Computed values

Ti<sub>2</sub>RuPt (Cmcm) by r2SCAN → DOS(E<sub>F</sub>) (with SOC) 0.68 per eV per atom, cohesive energy per atom with spin-orbit coupling (SOC) 5.99 eV/atom